First-principles data

HSE06 hybrid DFT predicts that neutral Ag_i in Ag3FrS2 in P-3m1 (36-atom cell, μi = μi(pure element)) (remark: doubtful: it includes the strain energy of another functional's geometry) has a defect formation energy of 1.6 eV.
PET-OMat-S (machine-learned potential) gives neutral V_Ba (6-fold site) in Cd2Ba2Sb3 in C2/m (28-atom cell, μi = μi(pure element)) a defect formation energy of 3.3 eV.
r2SCAN+rVV10 predicts that neutral Mg_In (site 1 of 2) in SnIn2Mg3O8 in Cm (28-atom cell, μi = μi(pure element)) has a defect formation energy of 0.3 eV.
MACE-MPA-0 (machine-learned potential) predicts that neutral Rh_Ag in RhAg2Cl6 in R-3 (36-atom cell, μi = μi(pure element)) (remark: doubtful: it includes the strain energy of another functional's geometry) has a defect formation energy of -0.9 eV.
HSE06 hybrid DFT predicts that neutral O_i in AlPt3Sc2 in R-3m (24-atom cell, μi = μi(pure element)) (remark: doubtful: it includes the strain energy of another functional's geometry) has a defect formation energy of -2.8 eV.
r2SCAN+D3(BJ)-ATM gives neutral V_Zn (next to 12 Zn) in Zn4Ag in I4/mmm (Ag-rich environment, 25 atoms per supercell) (remark: doubtful) a defect formation energy of 0.4 eV.
PET-OMat-S (machine-learned potential) gives neutral N_i in InFe4Ta in F-43m (24-atom cell, μi = μi(pure element)) a defect formation energy of 0.4 eV.
r2SCAN meta-GGA predicts that a neutral In vacancy (next to 6 In, 7 La and 1 Y) in La5YIn6 in C2/m (24-atom cell, from the pure elements) has a defect formation energy of 1.6 eV.